DFT results

C49 TiSi2 (Cmcm), (111) surface by r2SCAN meta-GGA -> E_surf 1.7 J/m^2
La3BiO6 (Cmcm, No. 63) by Slack's formula on r²SCAN's elastic constants -> phonon thermal conductivity at T = 300 K (Slack model) 2.27 W/(m·K)